Simulation summary

At the HSE06@PBE level, a sheet of GaSe shows a computed minimum direct band gap of 2.956 eV.